DFT results

rev-vdW-DF2 gives CH3CHNCH3 adsorbed on the Al-terminated NiAl(100) surface (remark: this method missed its lab check) an E_ads (negative if bound) of -2.46 eV and a formation energy taking CH4(g), NH3(g) and H2(g) as reference states of 0.99 eV. ωB97M-V//r2SCAN+rVV10 predicts that N2H4 adsorbate on the (110) face of fluorinated rutile SnO2, 4.7 terminal F/nm² and 4.7 bridging F/nm² (molecularly adsorbed at 0.78 per nm²) (remark: not checked against measurements; depends on the slab's thickness) has an adsorption energy E_ads (negative = exothermic) of -1.41 eV. rev-vdW-DF2 predicts that CO2 on η2-CuAl(001), Al/Cu termination, axes chosen so that b < c < a (remark: this method missed its lab check) has an E_ads (negative if bound) of -1.56 eV and a formation energy taking H2O(g), CH4(g) and H2(g) as reference states of 0.43 eV. r2SCAN+rVV10 gives OH adsorbed on hydroxylated monoclinic ZrO2(001), with 7.5 bridging OH per nm² (molecularly adsorbed at 0.93 per nm²) (remark: not checked against measurements) an adsorption energy E_ads (negative = exothermic) of -1.43 eV. RPBE-D3//r2SCAN+rVV10 predicts that Si2H6 adsorbate on the (110) face of fluorinated rutile TiO2, 5.2 terminal F/nm² and 5.2 bridging F/nm² (molecularly adsorbed at 0.87 per nm²) (remark: not checked against measurements; depends on the slab's thickness; the surface is metastable, as it has a lower form; at best metastable, as a reacted form is lower in r2SCAN+rVV10) has an adsorption energy E_ads (negative = exothermic) of -0.27 eV. RPBE//rev-vdW-DF2 predicts that H2 on the dmpd-covered Ru(10-15) surface (1.8 dmpd nm⁻²) (1.69 nm² cell, dmpd: 2,4-dimethylpentadienyl) (remark: the same calculation in rev-vdW-DF2 missed its lab check on clean surfaces; an adsorbed state may be short-lived; it may split as it lands) has an E_ads (negative if bound) of -0.31 eV. RPBE-D3//r2SCAN+rVV10 gives W(CO)6* on β-Ga2O3(010) fluorinated with 2.9 on-top and 8.7 bridging F per nm² (molecularly adsorbed at 0.73 per nm²) (remark: not checked against measurements; the surface is metastable, as it has a lower form) an adsorption energy E_ads (negative = exothermic) of -0.54 eV. RPBE-D3//r2SCAN+rVV10 gives MoO2Cl2 adsorbed on zinc-blende ZnS(110), with one H2S for each top Zn, a third of them split into SH and H (molecularly adsorbed at 0.82 per nm²) (remark: not checked against measurements) an adsorption energy E_ads (negative = exothermic) of -0.66 eV.